DFT results

Calculations on Ba2OSe in P4/nmm with HSE06 yield a calculated electronic band gap of 3.10 eV.